DFT results

1. bct In (110) on top of bcc Cs (100), fit 4: r2SCAN+rVV10 work of separation 0.957 J/m², shortest distance across 3.60 Å, contact potential 2.13 eV
2. cubic RuSi (100) on top of tetragonal Sr₄P₂O (001): r2SCAN+rVV10 work of separation 2.01 J/m², shortest distance across 2.46 Å, interface dipole 2.01 eV
3. tetragonal TaAs (103) on top of orthorhombic Sb₂Se₃ (101): r2SCAN+rVV10 (remark: this method failed a lab check: work of separation) work of separation 0.651 J/m²
4. cubic Ca₃SnO (110) on top of cubic Ge (110): r2SCAN+rVV10 work of separation 1.59 J/m², shortest distance across 2.86 Å, interface dipole -2.18 eV
5. hexagonal SrAgP (101̄2) on top of TiO₂ (101) [P4₂/mnm]: r2SCAN+rVV10 work of separation 1.25 J/m², shortest distance across 2.29 Å, interface dipole -0.980 eV
6. tetragonal CuAl₂ (211) on top of tetragonal Ti₅Te₄ (100), fit 3: r2SCAN+rVV10 work of separation 0.758 J/m², shortest distance across 2.53 Å, contact potential 0.490 eV
7. hexagonal MnBi (101̄0) on top of NaCl-type KI (110): r2SCAN+rVV10 (remark: this method failed a lab check: work of separation) work of separation 0.242 J/m²
8. hexagonal C (0001) on top of hexagonal WC (112̄0): r2SCAN+rVV10 work of separation 0.584 J/m², shortest distance across 2.56 Å, contact potential -0.422 eV
9. Fm-3m Cu(100) on Immm K2PtS2(011), fit 2: r2SCAN+rVV10 (remark: this method failed a lab check: work of separation) work of separation 0.700 J/m²
10. body-centered cubic Li (110) on top of cubic AuZn (111), fit 4: r2SCAN+rVV10 work of separation 2.32 J/m², shortest distance across 2.48 Å, contact potential -1.35 eV
11. rhombohedral PdCoO₂ (011̄2) on top of body-centered cubic Mo (110): r2SCAN+rVV10 work of separation 3.69 J/m², shortest distance across 1.99 Å, contact potential 0.328 eV
12. I4/mmm Ca2ZnN2(001) on Pm-3m CsPbF3(100): r2SCAN+rVV10 work of separation 1.02 J/m², shortest distance across 2.26 Å, interface dipole -1.73 eV
13. rhombohedral Bi₂Te₃ (0001) on top of orthorhombic Sb₂Se₃ (101): r2SCAN+rVV10 work of separation 0.187 J/m², shortest distance across 3.40 Å, interface dipole 0.0522 eV
14. hexagonal YSi₂ (101̄0) on top of cubic Ca₃BiN (110): r2SCAN+rVV10 (remark: this method failed a lab check: work of separation) work of separation 0.809 J/m²
15. inverse perovskite Ti₃AlN (110) on top of tetragonal Ir₃Si (110): r2SCAN+rVV10 work of separation 6.64 J/m², shortest distance across 2.37 Å, contact potential -1.42 eV
16. cubic CaSe (100) on top of trigonal CdAs₂O₆ (101̄2): r2SCAN+rVV10 work of separation 0.872 J/m², shortest distance across 2.22 Å, interface dipole -1.21 eV
17. rhombohedral SrSn₂As₂ (0001) on top of tetragonal TiAl₃ (112): r2SCAN+rVV10 work of separation 1.05 J/m², shortest distance across 2.73 Å, contact potential -0.296 eV
18. chalcopyrite AgAlTe₂ (101) on top of cubic Si (110): r2SCAN+rVV10 work of separation 1.36 J/m², shortest distance across 2.44 Å, interface dipole 0.137 eV
19. P213 ZrOS(110) on I-42d CuGaS2(101): r2SCAN+rVV10 work of separation 0.862 J/m², shortest distance across 2.08 Å, interface dipole -0.104 eV
20. B1 MgO (100) on top of monoclinic As₂Te₃ (100): r2SCAN+rVV10 work of separation 0.224 J/m², shortest distance across 3.33 Å, interface dipole -0.199 eV
21. Pmn21 AgCu2PS4(010) on C2/m As2Te3(001): r2SCAN+rVV10 work of separation 0.297 J/m², shortest distance across 2.52 Å, interface dipole 0.135 eV
22. Pna21 BeSiN2(100) on I41/amd ZrSiO4(110): r2SCAN+rVV10 work of separation 0.858 J/m², shortest distance across 1.78 Å, interface dipole 1.83 eV
23. CuAu-I-type MnPt (001) on top of cubic CsPbBr₃ (100): r2SCAN+rVV10 (remark: this method failed a lab check: work of separation) work of separation 0.859 J/m²
24. rhombohedral SrNiF₆ (101̄0) on top of tetragonal BaSe₃ (100): r2SCAN+rVV10 work of separation 0.906 J/m², shortest distance across 2.57 Å, interface dipole 2.12 eV
25. cubic LaSb (100) on top of rhombohedral NaBiO₃ (0001): r2SCAN+rVV10 (remark: this method failed a lab check: work of separation) work of separation 2.87 J/m²
26. body-centered cubic Na (111) on top of MAX-phase V₂GaC (0001): r2SCAN+rVV10 work of separation 1.36 J/m², shortest distance across 2.98 Å, contact potential -2.22 eV
27. orthorhombic perovskite LaCrO₃ (001) on top of orthorhombic perovskite NaMgF₃ (001): r2SCAN+rVV10 work of separation 2.26 J/m², shortest distance across 2.00 Å, interface dipole 0.265 eV
28. P63/mmc Zn(0001) on Fm-3m Li2Te(111): r2SCAN+rVV10 (remark: this method failed a lab check: work of separation) work of separation 0.459 J/m²
29. hexagonal Mg (0001) on top of orthorhombic Al₂TiO₅ (010): r2SCAN+rVV10 (remark: this method failed a lab check: work of separation) work of separation 0.957 J/m²
30. cubic HfPdSn (110) on top of monoclinic SrNb₂O₆ (010), fit 2: r2SCAN+rVV10 work of separation 1.64 J/m², shortest distance across 1.97 Å, interface dipole 0.890 eV
31. cubic Ir (111) on top of tetragonal Co₂B (101), fit 2: r2SCAN+rVV10 work of separation 5.16 J/m², shortest distance across 2.11 Å, contact potential 1.03 eV
32. monoclinic InTaO₄ (010) on top of 4H SiC (112̄0): r2SCAN+rVV10 work of separation 3.32 J/m², shortest distance across 1.67 Å, interface dipole 0.196 eV